Computed values

At the DLPNO-CCSD(T)/CBS//B3LYP-D4 plus ωB97M-V/SMD solvation level, HF attack on a GeH₂(OH)-SiH₃ cluster representing SiGe with Ge–Si bond rupture in aqueous medium (3 further explicit waters, etchant at 1 mol/L, direct path with no adduct) (remark: this method missed its lab check) shows a complexation free energy at 25 °C (reactant complex minus separated reactants) of 20.5 kJ/mol, a relative Gibbs energy of the TS at 25 °C (Ge-F formation, Ge-Si cleavage and 4 H transfers, separated reactants = 0) of 168.3 kJ/mol and a product-complex free energy at 25 °C, referenced to the free reactants of -10.8 kJ/mol. At the PBE0-D3(BJ)/SMD//B3LYP-D4 level, the aqueous cleavage of the Si-Si bond of Si(BH3⁻)(SiH3)(OH)-SiH3 (a cluster model of silicon with boron) by water (3 further explicit waters, in pure water, direct path with no adduct) (remark: this method missed its lab check) shows a complexation free energy at 25 °C (reactant complex minus separated reactants) of 12.3 kJ/mol, a Gibbs free energy of the first transition state (Si-O bond formation and Si-Si bond cleavage) relative to the separated reactants at 25 °C of 114.2 kJ/mol, a free energy at 25 °C of the bond-cleaved intermediate with a new group on the centre, relative to the isolated reactants of 92.7 kJ/mol and a product-complex free energy at 25 °C, referenced to the free reactants of -57.0 kJ/mol. According to r2SCAN-D4/SMD//B3LYP-D4, Si–Ge bond cleavage in SiH(GeH₃)₂-GeH₃ (a cluster model of SiGe) by OH⁻ in aqueous solution (3 further explicit waters, etchant at 1 mol/L, associative path) (remark: this method missed its lab check) has a complexation free energy at 25 °C (reactant complex minus separated reactants) of 32.8 kJ/mol, a G(TS1) − G(separated reactants) for Si–O formation at 25 °C of 55.2 kJ/mol, a ΔG for forming the first intermediate, an adduct, from the separate reactants at 25 °C of 31.6 kJ/mol, a Gibbs free energy change at 25 °C from the separated reactants to the second intermediate, with the bond broken and a new group bonded to the central atom of 27.4 kJ/mol, a ΔG(TS3, H transfer) vs. separated reactants at 25 °C of 20.1 kJ/mol and a product-complex free energy at 25 °C, referenced to the free reactants of -40.3 kJ/mol. At the ωB97M-V/SMD//B3LYP-D4 level, the aqueous reaction in which H₂O₂ combined with HF oxidizes the silicon–silicon bond of SiH(SiH₃)₂-SiH₃ (a molecular model of silicon) (3 further explicit waters, etchant at 1 mol/L, its parts already together, multistep oxidation) (remark: this method missed its lab check) shows a complexation free energy at 25 °C (reactant complex minus separated reactants) of 30.1 kJ/mol, a Gibbs free energy of the first transition state (Si-O bond formation and 4 H transfers) relative to the separated reactants at 25 °C of 110.4 kJ/mol, a Gibbs free energy of the intermediate (bond intact) relative to the separated reactants at 25 °C of 104.8 kJ/mol, a TS2 free energy at 25 °C referenced to infinitely separated reactants (Si-O bond making, Si-Si and O-O bond breaking, 2 H transfers) of 124.2 kJ/mol and a product-complex free energy at 25 °C, referenced to the free reactants of -456.5 kJ/mol. According to ωB97M-V/C-PCM//B3LYP-D4, the aqueous cleavage of the B-O bond of B(OH)2-OB(OH)2 (a cluster model of B2O3) by OH⁻ (3 further explicit waters, etchant at 1 mol/L, associative path) (remark: this method missed its lab check) has a complexation free energy at 25 °C (reactant complex minus separated reactants) of -20.9 kJ/mol, a relative Gibbs energy of TS1 (B-O bond forming and H transfer, 25 °C, separated reactants taken as zero) of 23.7 kJ/mol, a G(adduct intermediate) − G(separated reactants) at 25 °C of -27.9 kJ/mol, a ΔG of TS2 vs. separated reactants (B–O cleavage, 25 °C) of 19.3 kJ/mol and a product-complex free energy at 25 °C, referenced to the free reactants of -26.1 kJ/mol. According to PBE0-D3(BJ)/SMD//B3LYP-D4, the aqueous reaction of H₃PO₄ with Si(NH₂)(OH)₂–N(SiH₃)₂ (a molecular model of silicon nitride) to cleave the Si–N linkage (3 further explicit waters, etchant at 1 mol/L, associative path) (remark: this method missed its lab check) has a complexation free energy at 25 °C (reactant complex minus separated reactants) of -17.6 kJ/mol, a G(TS1) − G(separated reactants) for Si–O formation at 25 °C of -1.9 kJ/mol, a ΔG for forming the first intermediate, an adduct, from the separate reactants at 25 °C of -23.2 kJ/mol, a TS2 free energy referenced to the free reactants (H-transfer step, T = 25 °C) of 16.2 kJ/mol, a relative free energy at 25 °C of the adduct formed as the second intermediate, with the sum of the isolated reactants set to zero of -8.7 kJ/mol and a Gibbs free energy of TS3 (Si-N bond cleavage) relative to the separated reactants at 25 °C of 3.1 kJ/mol. At the r2SCAN-D4/SMD//B3LYP-D4 level, NH₄⁺-assisted cleavage by F⁻ of the Si–O bond in a Si(OSiH₃)₂F-OSiH₃ cluster representing SiO₂ in water (3 further explicit waters, etchant at 1 mol/L, its parts already together, associative path) (remark: this method missed its lab check) shows a complexation free energy at 25 °C (reactant complex minus separated reactants) of 14.8 kJ/mol, a G(TS1) − G(separated reactants) for Si–F formation at 25 °C of 24.8 kJ/mol, a ΔG for forming the first intermediate, an adduct, from the separate reactants at 25 °C of 4.0 kJ/mol, a ΔG of TS2 vs. separated reactants (Si–O formation, 25 °C) of 38.4 kJ/mol, a relative free energy at 25 °C of the adduct formed as the second intermediate, with the sum of the isolated reactants set to zero of 29.3 kJ/mol and a ΔG(TS3, 3 H transfers) vs. separated reactants at 25 °C of 55.9 kJ/mol. According to LC-ωPBE-D3(BJ)/SMD//B3LYP-D4, the aqueous cleavage of the Si-N bond of SiCl(OH)2-NHSiH3 (a cluster model of nitride with leftover Cl) by HF (3 further explicit waters, etchant at 1 mol/L, associative path) (remark: this method missed its lab check) has a complexation free energy at 25 °C (reactant complex minus separated reactants) of 19.0 kJ/mol, a Gibbs free energy of the first transition state (Si-F bond formation and 2 H transfers) relative to the separated reactants at 25 °C of 44.0 kJ/mol, a ΔG for forming the first intermediate, an adduct, from the separate reactants at 25 °C of 20.7 kJ/mol, a relative free energy at 25 °C of the adduct formed as the second intermediate, with the sum of the isolated reactants set to zero of -12.0 kJ/mol, a Gibbs free energy of TS3 (Si-N bond cleavage) relative to the separated reactants at 25 °C of 6.5 kJ/mol and a product-complex free energy at 25 °C, referenced to the free reactants of -43.1 kJ/mol. According to r2SCAN-D4/SMD//B3LYP-D4, Si–N bond scission in Si(NH₂)₃-N(CH₃)₂, a molecular model of SiCN, via acidic hydrolysis with H₃O⁺ in water (3 further explicit waters, etchant at 1 mol/L, associative path) (remark: this method missed its lab check) has a complexation free energy at 25 °C (reactant complex minus separated reactants) of -45.9 kJ/mol, a G(TS1) − G(separated reactants) for Si–O formation at 25 °C of -17.7 kJ/mol, a ΔG for forming the first intermediate, an adduct, from the separate reactants at 25 °C of -29.7 kJ/mol, a G_rel of the 2nd TS (3 H transfers, T = 25 °C, zero at isolated reactants) of -27.2 kJ/mol, a relative free energy at 25 °C of the adduct formed as the second intermediate, with the sum of the isolated reactants set to zero of -100.8 kJ/mol and a Gibbs free energy of TS3 (Si-N bond cleavage and H transfer) relative to the separated reactants at 25 °C of -63.6 kJ/mol. According to LC-ωPBE-D3(BJ)/SMD//B3LYP-D4, the wet chemical oxidation of the Ge-Te bond in GeTe (cluster model GeH₂(OH)-TeGeH₃) by aqueous H₂O₂ (3 further explicit waters, etchant at 1 mol/L, multistep oxidation) (remark: this method missed its lab check) has a complexation free energy at 25 °C (reactant complex minus separated reactants) of 20.6 kJ/mol, a Gibbs energy of the first transition state relative to the separated reactants (Te-O forms, O-O breaks and H transfer, 25 °C) of 142.5 kJ/mol, a Gibbs energy of the first intermediate relative to the separated reactants (with the bond whole after the oxidant has split, 25 °C) of -109.0 kJ/mol, a Gibbs energy of the second intermediate relative to the separated reactants (with the bond whole after the oxidant has split, 25 °C) of -141.9 kJ/mol, a ΔG‡(TS3) relative to separated reactants (Te–O formation + 2 H transfers, 25 °C) of -124.9 kJ/mol and a Gibbs energy of the third intermediate relative to the separated reactants (with the bond whole after the oxidant has split, 25 °C) of -133.8 kJ/mol. At the LC-ωPBE-D3(BJ)/SMD//B3LYP-D4 level, aluminum–oxygen bond rupture by the combined action of HF and H₃O⁺ in water for the Al(OH)₂(H₂O)–OSi(OH)₃ cluster representing aluminum silicate (3 further explicit waters, etchant at 1 mol/L, its parts already together, a path on which the metal first binds the new group) (remark: this method missed its lab check; includes the metal's uptake of water; the metal may hold too few waters; forms with a further bridge, which can be much lower, were left out) shows a complexation free energy at 25 °C (reactant complex minus separated reactants) of -38.1 kJ/mol, a relative Gibbs energy of TS1 (Al-F bond forming and H transfer, 25 °C, separated reactants taken as zero) of -6.8 kJ/mol, a ΔG of the first intermediate (bond unbroken, new non-aqua ligand on the metal) vs. separated reactants at 25 °C of -92.6 kJ/mol, a G_rel of the 2nd TS (2 H transfers, T = 25 °C, zero at isolated reactants) of -55.2 kJ/mol, a Gibbs free energy of the second intermediate (bond intact, new non-water ligand on the metal) relative to the separated reactants at 25 °C of -61.2 kJ/mol and a Gibbs free energy of TS3 (Al-O bond cleavage) relative to the separated reactants at 25 °C of -16.6 kJ/mol. At the ωB97M-V/C-PCM//B3LYP-D4 level, aqueous Ti–N bond cleavage by H₂O₂ (O–O bond intact) in the Ti(OH)₃-NH₂ cluster model of an oxidized titanium nitride surface (3 further explicit waters, etchant at 1 mol/L, a path on which the metal first binds the new group) (remark: this method missed its lab check; includes the metal's uptake of water; the metal may hold too few waters) shows a complexation free energy at 25 °C (reactant complex minus separated reactants) of -13.2 kJ/mol, a G(TS1) − G(separated reactants) for Ti–O formation at 25 °C of -8.4 kJ/mol, a ΔG of the first intermediate (bond unbroken, new non-aqua ligand on the metal) vs. separated reactants at 25 °C of -20.0 kJ/mol, a TS2 free energy referenced to the free reactants (H-transfer step, T = 25 °C) of 40.1 kJ/mol, a Gibbs free energy of the second intermediate (bond intact, new non-water ligand on the metal) relative to the separated reactants at 25 °C of -20.7 kJ/mol and a ΔG(25 °C) for separated reactants → TS3 (H transfer accompanying Ti–O formation) of -20.3 kJ/mol. At the LC-ωPBE-D3(BJ)/SMD//B3LYP-D4 level, the acid attack by aqueous H₃O⁺ on Si(OCH₂CH₃)₃-OCH₂CH₃ that hydrolyzes its Si-O bond (3 further explicit waters, etchant at 1 mol/L, associative path) (remark: this method missed its lab check; probably too high, as the hydronium must stay beside the bond) shows a complexation free energy at 25 °C (reactant complex minus separated reactants) of 19.4 kJ/mol, a relative Gibbs energy of TS1 (Si-O bond forming and H transfer, 25 °C, separated reactants taken as zero) of 86.4 kJ/mol, a G(adduct intermediate) − G(separated reactants) at 25 °C of 64.1 kJ/mol, a ΔG‡ of the second TS (Si–O scission with H transfer, 25 °C) measured from the separated reactants of 78.7 kJ/mol and a product-complex free energy at 25 °C, referenced to the free reactants of 23.5 kJ/mol. At the PBE0-D3(BJ)/SMD//B3LYP-D4 level, the aqueous cleavage of the Si-C bond of SiF3-CH2SiH3 (a cluster model of SiC or SiCO) by HF2⁻ (3 further explicit waters, etchant at 1 mol/L, associative path) (remark: this method missed its lab check) shows a complexation free energy at 25 °C (reactant complex minus separated reactants) of 30.3 kJ/mol, a G(TS1) − G(separated reactants) for Si–F formation at 25 °C of 36.9 kJ/mol, a ΔG for forming the first intermediate, an adduct, from the separate reactants at 25 °C of 5.9 kJ/mol, a free energy of the Si–F bond-forming/H-transfer transition state TS2 at 25 °C relative to the reactants at infinite separation of 39.1 kJ/mol, a relative free energy at 25 °C of the adduct formed as the second intermediate, with the sum of the isolated reactants set to zero of 32.3 kJ/mol and a Gibbs energy of the third transition state relative to the separated reactants (Si-C breaks and 3 H transfers, 25 °C) of 110.3 kJ/mol. According to DLPNO-CCSD(T)/CBS//B3LYP-D4 plus ωB97M-V/SMD solvation, the aqueous cleavage of the Si-H bond of SiH2(SiH3)-H (a cluster model of silicon) by water (3 further explicit waters, in pure water, direct path with no adduct) (remark: this method missed its lab check) has a complexation free energy at 25 °C (reactant complex minus separated reactants) of 21.6 kJ/mol, a Gibbs energy of the activated complex minus that of the isolated reactants at 25 °C (Si–O formation and Si–H rupture with 4-fold hydrogen transfer) of 145.9 kJ/mol and a product-complex free energy at 25 °C, referenced to the free reactants of -30.9 kJ/mol. According to LC-ωPBE-D3(BJ)/SMD//B3LYP-D4, aq. HO₂⁻ oxidation of GeH(OH)₂-SiH₃ (Ge-Si bond, cluster model for SiGe) (3 further explicit waters, etchant at 1 mol/L, multistep oxidation) (remark: this method missed its lab check) has a complexation free energy at 25 °C (reactant complex minus separated reactants) of 14.6 kJ/mol, a G(TS1) − G(separated reactants) for Si–O formation at 25 °C of 27.0 kJ/mol, a Gibbs free energy of the intermediate (bond intact) relative to the separated reactants at 25 °C of 14.4 kJ/mol, a Gibbs energy of the second transition state relative to the separated reactants (Ge-O forms, Ge-Si breaks and O-O breaks, 25 °C) of 65.6 kJ/mol and a product-complex free energy at 25 °C, referenced to the free reactants of -455.9 kJ/mol. At the PBE0-D3(BJ)/SMD//B3LYP-D4 level, the aqueous cleavage of the Si-Si bond of Si(OH)-Si under the dimer of a nine-atom cage cut from Si(100) and capped with H (a cluster model of silicon) by HF (3 further explicit waters, etchant at 1 mol/L, associative path) (remark: this method missed its lab check) shows a complexation free energy at 25 °C (reactant complex minus separated reactants) of 13.0 kJ/mol, a ΔG for forming the first intermediate, an adduct, from the separate reactants at 25 °C of 55.5 kJ/mol, a G(TS2) − G(separated reactants) for the Si–Si bond-breaking step at 25 °C of 78.4 kJ/mol, a Gibbs free energy change at 25 °C from the separated reactants to the second intermediate, with the bond broken and a new group bonded to the central atom of 68.1 kJ/mol, a ΔG(TS3, 2 H transfers) vs. separated reactants at 25 °C of 66.2 kJ/mol and a product-complex free energy at 25 °C, referenced to the free reactants of -60.3 kJ/mol. According to PBE0-D3(BJ)/SMD//B3LYP-D4, the aqueous cleavage of the Sn-N bond of Sn(OH)3-NHSn(OH)3 (a cluster model of the oxidised surface of a nitride of Sn) by H3PO4 (3 further explicit waters, etchant at 1 mol/L, a path on which the metal first binds the new group) (remark: this method missed its lab check; includes the metal's uptake of water; the metal may hold too few waters; forms with a further bridge, which can be much lower, were left out) has a complexation free energy at 25 °C (reactant complex minus separated reactants) of -66.7 kJ/mol, a G(TS1) − G(separated reactants) for Sn–O formation at 25 °C of -50.8 kJ/mol, a ΔG(INT) relative to isolated reactants (bond unbroken, new metal-bound group other than H₂O, T = 25 °C) of -113.4 kJ/mol and a product-complex free energy at 25 °C, referenced to the free reactants of -84.6 kJ/mol. At the PBE0-D3(BJ)/SMD//B3LYP-D4 level, the aqueous cleavage of the Si-O bond of SiF3-OSO2OH (a cluster model of SiO2 in sulfuric acid) by water (3 further explicit waters, in pure water, associative path) (remark: this method missed its lab check) shows a complexation free energy at 25 °C (reactant complex minus separated reactants) of -59.1 kJ/mol, a G(TS1) − G(separated reactants) for Si–O formation at 25 °C of -47.6 kJ/mol, a ΔG for forming the first intermediate, an adduct, from the separate reactants at 25 °C of -59.9 kJ/mol, a TS2 free energy referenced to the free reactants (H-transfer step, T = 25 °C) of -48.7 kJ/mol, a relative free energy at 25 °C of the adduct formed as the second intermediate, with the sum of the isolated reactants set to zero of -74.8 kJ/mol and a Gibbs free energy of TS3 (Si-O bond cleavage) relative to the separated reactants at 25 °C of -57.8 kJ/mol. According to LC-ωPBE-D3(BJ)/SMD//B3LYP-D4, the aqueous cleavage of the Si-O bond of Si(OH)3-OSiF3 (a cluster model of SiO2) by water (3 further explicit waters, in pure water, associative path) (remark: this method missed its lab check) has a complexation free energy at 25 °C (reactant complex minus separated reactants) of 7.5 kJ/mol, a G(TS1) − G(separated reactants) for Si–O formation at 25 °C of 44.5 kJ/mol, a ΔG for forming the first intermediate, an adduct, from the separate reactants at 25 °C of 30.2 kJ/mol, a relative free energy at 25 °C of the adduct formed as the second intermediate, with the sum of the isolated reactants set to zero of 52.4 kJ/mol, a Gibbs free energy of TS3 (Si-O bond cleavage) relative to the separated reactants at 25 °C of 76.5 kJ/mol and a product-complex free energy at 25 °C, referenced to the free reactants of 23.4 kJ/mol. At the DLPNO-CCSD(T)/CBS//B3LYP-D4 plus ωB97M-V/SMD solvation level, the aqueous cleavage of the Si-O bond of Si(OH)3-OH by HO2⁻ (keeping its O-O bond) (3 further explicit waters, etchant at 1 mol/L, associative path) (remark: this method missed its lab check) shows a complexation free energy at 25 °C (reactant complex minus separated reactants) of -8.3 kJ/mol, a G(TS1) − G(separated reactants) for Si–O formation at 25 °C of 30.1 kJ/mol, a G(adduct intermediate) − G(separated reactants) at 25 °C of 9.6 kJ/mol, a ΔG‡ of the second TS (Si–O scission with H transfer, 25 °C) measured from the separated reactants of 51.3 kJ/mol and a product-complex free energy at 25 °C, referenced to the free reactants of 3.0 kJ/mol. According to DLPNO-CCSD(T)/CBS//B3LYP-D4 plus ωB97M-V/SMD solvation, the aqueous cleavage of the Si-N bond of Si(NHSiH3)(NH2)2-NH2 (a cluster model of silicon nitride) by OH⁻ (3 further explicit waters, etchant at 1 mol/L, associative path) (remark: this method missed its lab check) has a complexation free energy at 25 °C (reactant complex minus separated reactants) of 30.2 kJ/mol, a G(TS1) − G(separated reactants) for Si–O formation at 25 °C of 66.7 kJ/mol, a ΔG for forming the first intermediate, an adduct, from the separate reactants at 25 °C of 36.5 kJ/mol, a TS2 free energy referenced to the free reactants (H-transfer step, T = 25 °C) of 40.9 kJ/mol, a relative free energy at 25 °C of the adduct formed as the second intermediate, with the sum of the isolated reactants set to zero of 21.5 kJ/mol and a product-complex free energy at 25 °C, referenced to the free reactants of -34.0 kJ/mol. At the ωB97M-V/C-PCM//B3LYP-D4 level, the cleavage of the Si–Ge bond by aqueous F⁻ in the SiF₃-GeH₃ cluster model of SiGe (3 further explicit waters, etchant at 1 mol/L, associative path) (remark: this method missed its lab check) shows a complexation free energy at 25 °C (reactant complex minus separated reactants) of 43.8 kJ/mol, a ΔG for forming the first intermediate, an adduct, from the separate reactants at 25 °C of -28.8 kJ/mol, a ΔG of TS2 vs. separated reactants (Si–O formation, 25 °C) of -16.2 kJ/mol, a relative free energy at 25 °C of the adduct formed as the second intermediate, with the sum of the isolated reactants set to zero of -22.2 kJ/mol, a Gibbs free energy of TS3 (Si-Ge bond cleavage) relative to the separated reactants at 25 °C of 23.6 kJ/mol and a Gibbs energy at 25 °C of the third reaction intermediate (bond broken, new group bonded to the center) minus that of the separated reactants of -5.2 kJ/mol. According to ωB97M-V/SMD//B3LYP-D4, the aqueous cleavage of the Si-O bond of Si(OH)3-OCH3 (a cluster model of deposited SiO2) by HF2⁻ (3 further explicit waters, etchant at 1 mol/L, associative path) (remark: this method missed its lab check) has a complexation free energy at 25 °C (reactant complex minus separated reactants) of 6.8 kJ/mol, a relative Gibbs energy of TS1 (Si-F bond forming and H transfer, 25 °C, separated reactants taken as zero) of 38.7 kJ/mol, a ΔG for forming the first intermediate, an adduct, from the separate reactants at 25 °C of 21.1 kJ/mol, a TS2 free energy referenced to the free reactants (H-transfer step, T = 25 °C) of 54.4 kJ/mol, a relative free energy at 25 °C of the adduct formed as the second intermediate, with the sum of the isolated reactants set to zero of 13.6 kJ/mol and a Gibbs free energy of TS3 (Si-O bond cleavage) relative to the separated reactants at 25 °C of 16.1 kJ/mol. At the PBE0-D3(BJ)/SMD//B3LYP-D4 level, Si nitride Si-N bond cleavage by OH⁻ (Si(OH)₃-NH₂ cluster, aqueous phase) (3 further explicit waters, etchant at 1 mol/L, associative path) (remark: this method missed its lab check) shows a complexation free energy at 25 °C (reactant complex minus separated reactants) of -7.4 kJ/mol, a G(TS1) − G(separated reactants) for Si–O formation at 25 °C of 45.2 kJ/mol, a ΔG for forming the first intermediate, an adduct, from the separate reactants at 25 °C of 21.8 kJ/mol, a TS2 free energy referenced to the free reactants (H-transfer step, T = 25 °C) of 30.7 kJ/mol, a relative free energy at 25 °C of the adduct formed as the second intermediate, with the sum of the isolated reactants set to zero of 6.0 kJ/mol and a ΔG(TS3, H transfer) vs. separated reactants at 25 °C of 9.2 kJ/mol. According to PBE0-D3(BJ)/SMD//B3LYP-D4, the cleavage of the Ge–H bond in the Ge(SiH₃)₂(OH)–H cluster model of SiGe by HF₂⁻ in aqueous solution (3 further explicit waters, etchant at 1 mol/L, direct path with no adduct) (remark: this method missed its lab check) has a complexation free energy at 25 °C (reactant complex minus separated reactants) of 19.9 kJ/mol, a Gibbs energy of the activated complex minus that of the isolated reactants at 25 °C (Ge–F formation and Ge–H rupture with transfer of hydrogen) of 108.1 kJ/mol and a product-complex free energy at 25 °C, referenced to the free reactants of 12.6 kJ/mol. According to r2SCAN-D4/SMD//B3LYP-D4, the aqueous cleavage of the Si-O bond of Si(C3H7)(OH)2-OSiH3 (a cluster model of a low-k film or a silane's monolayer) by water (helped by H3PO4) (3 further explicit waters, etchant at 1 mol/L, associative path) (remark: this method missed its lab check) has a complexation free energy at 25 °C (reactant complex minus separated reactants) of 25.8 kJ/mol, a G(TS1) − G(separated reactants) for Si–O formation at 25 °C of 85.1 kJ/mol, a G(adduct intermediate) − G(separated reactants) at 25 °C of 71.0 kJ/mol, a ΔG(TS2, Si–O cleavage + 2 H transfers) vs. separated reactants at 25 °C of 86.5 kJ/mol and a product-complex free energy at 25 °C, referenced to the free reactants of 34.0 kJ/mol. According to LC-ωPBE-D3(BJ)/SMD//B3LYP-D4, Ge(OH)₃-OGe(OH)₃ + NH₂OH(aq) (Ge–O cleavage, attack via the etchant's O, GeO₂ cluster model) (3 further explicit waters, etchant at 1 mol/L, associative path) (remark: this method missed its lab check) has a complexation free energy at 25 °C (reactant complex minus separated reactants) of 13.4 kJ/mol, a G(TS1) − G(separated reactants) for Ge–O formation at 25 °C of 31.0 kJ/mol, a ΔG for forming the first intermediate, an adduct, from the separate reactants at 25 °C of 11.1 kJ/mol, a TS2 free energy referenced to the free reactants (H-transfer step, T = 25 °C) of 56.0 kJ/mol, a relative free energy at 25 °C of the adduct formed as the second intermediate, with the sum of the isolated reactants set to zero of 48.2 kJ/mol and a Gibbs free energy of TS3 (Ge-O bond cleavage) relative to the separated reactants at 25 °C of 57.7 kJ/mol. At the LC-ωPBE-D3(BJ)/SMD//B3LYP-D4 level, aqueous Si–N bond cleavage in SiF₃-N(SiH₃)₂ (Si3N4 cluster model) by H2O with the assistance of H₂SO₄ (3 further explicit waters, etchant at 1 mol/L, its parts already together, associative path) (remark: this method missed its lab check) shows a complexation free energy at 25 °C (reactant complex minus separated reactants) of 25.5 kJ/mol, a relative Gibbs energy of TS1 (Si-O bond forming and H transfer, 25 °C, separated reactants taken as zero) of 43.5 kJ/mol, a ΔG for forming the first intermediate, an adduct, from the separate reactants at 25 °C of 32.1 kJ/mol, a TS2 free energy referenced to the free reactants (H-transfer step, T = 25 °C) of 41.6 kJ/mol, a relative free energy at 25 °C of the adduct formed as the second intermediate, with the sum of the isolated reactants set to zero of 16.5 kJ/mol and a Gibbs free energy of TS3 (Si-O bond formation) relative to the separated reactants at 25 °C of 45.1 kJ/mol. At the LC-ωPBE-D3(BJ)/SMD//B3LYP-D4 level, HF attack on an In(OH)₂(H₂O)-NHIn(OH)₂(H₂O) cluster representing InN with In–N bond rupture in aqueous medium (3 further explicit waters, etchant at 1 mol/L, a path on which the metal first binds the new group) (remark: this method missed its lab check; includes the metal's uptake of water; the metal may hold too few waters; forms with a further bridge, which can be much lower, were left out) shows a complexation free energy at 25 °C (reactant complex minus separated reactants) of -51.0 kJ/mol, a G(TS1) − G(separated reactants) for In–F formation at 25 °C of -33.0 kJ/mol, a ΔG(INT) relative to isolated reactants (bond unbroken, new metal-bound group other than H₂O, T = 25 °C) of -60.4 kJ/mol, a ΔG‡ of the second TS (In–N scission with H transfer, 25 °C) measured from the separated reactants of 19.2 kJ/mol and a product-complex free energy at 25 °C, referenced to the free reactants of -58.1 kJ/mol. According to r2SCAN-D4/SMD//B3LYP-D4, the aqueous cleavage of the Ga-As bond of Ga(OH)2(H2O)-AsH2 (a cluster model of GaAs) by HF (3 further explicit waters, etchant at 1 mol/L, a path on which the metal first binds the new group) (remark: this method missed its lab check; includes the metal's uptake of water; the metal may hold too few waters) has a complexation free energy at 25 °C (reactant complex minus separated reactants) of -16.7 kJ/mol, a G(TS1) − G(separated reactants) for Ga–F formation at 25 °C of 22.5 kJ/mol, a ΔG of the first intermediate (bond unbroken, new non-aqua ligand on the metal) vs. separated reactants at 25 °C of -33.9 kJ/mol, a TS2 free energy referenced to the free reactants (H-transfer step, T = 25 °C) of 33.6 kJ/mol, a Gibbs free energy of the second intermediate (bond intact, new non-water ligand on the metal) relative to the separated reactants at 25 °C of -5.9 kJ/mol and a Gibbs free energy of TS3 (Ga-As bond cleavage) relative to the separated reactants at 25 °C of -3.0 kJ/mol. At the r2SCAN-D4/SMD//B3LYP-D4 level, the aqueous cleavage of the Hf-N bond of Hf(NH2)3-NHHf(NH2)3 (a cluster model of a nitrogen-rich nitride of Hf) by H3PO4 (3 further explicit waters, etchant at 1 mol/L, a path on which the metal first binds the new group) (remark: this method missed its lab check; includes the metal's uptake of water; the metal may hold too few waters; forms with a further bridge, which can be much lower, were left out) shows a complexation free energy at 25 °C (reactant complex minus separated reactants) of -456.0 kJ/mol, a G(TS1) − G(separated reactants) for Hf–O formation at 25 °C of -450.4 kJ/mol, a ΔG of the first intermediate (bond unbroken, new non-aqua ligand on the metal) vs. separated reactants at 25 °C of -561.0 kJ/mol, a TS2 free energy referenced to the free reactants (H-transfer step, T = 25 °C) of -523.0 kJ/mol, a Gibbs free energy of the second intermediate (bond intact, new non-water ligand on the metal) relative to the separated reactants at 25 °C of -554.7 kJ/mol and a Gibbs free energy of TS3 (Hf-O bond formation) relative to the separated reactants at 25 °C of -537.0 kJ/mol.